Q: What does TPSS give for Heusler FeCo2Ga?
A: The D(E) averaged from about 0.2 eV below to about 0.2 eV above EF is 0.248 states/eV per atom, the mean carrier speed at the Fermi energy is 6.611 10⁵ m/s, the spin polarization ratio near the Fermi energy is 71.21 % and the largest on-site spin moment is 2.743 μB.

Task: estimate the PBEsol result for ScSn2TaO6 in #38.
Answer: direction-averaged n(0) 2.493

Q: What does PBEsol give for AuPdSb in #198 (remark: doubtful)?
A: The D(E) averaged from about 0.4 eV below to about 0.4 eV above EF is 0.418 states/eV per atom.

Q: What does r2SCAN give for MgZn2O3 in I4/mmm (+0.75% biaxial strain in the (001) plane)?
A: The a-axis length is 3.031 Å, the c-axis lattice parameter is 12.65 Å, the density ρ is 5.801 g/cm^3, the mean NN distance is 2.104 Å, the minimum first-shell coordination distance d_min of Zn is 2.117 Å and the longest Zn bond length in the first coordination shell is 2.143 Å.

Q: What does RS-DDH give for Li2PbS3 in #44?
A: The theoretical band-gap energy is 2.07 eV.

Q: What does r2SCAN+SOC give for SrCaPt2Cd in #44?
A: The E_form is -0.81 eV per atom.

Q: What does r2SCAN give for RuCuBi2O6 in #146 (at 6 GPa) (remark: not the ground state)?
A: The net spin moment is 0.30 μB/atom.

Q: What does PBEsol give for LiCa2AgBr6 in #146 (+3% uniaxial strain along [1-100])?
A: The strain-induced change in total energy is 1.629 meV/atom and the σ_uniaxial (tensile > 0) is 0.625 GPa.